- GaAs in F-43m, under a constant hydrostatic pressure of 8 GPa, in shear on (111) along [11-2], other stresses relaxed, stress and strain counted from the hydrostatic state: DFT-r2SCAN shortest interatomic distance d(Ga–As) at the highest stress for pairs that were neighbours before straining 2.38 angstrom, length of the longest original Ga–As bond at the stress maximum 2.43 angstrom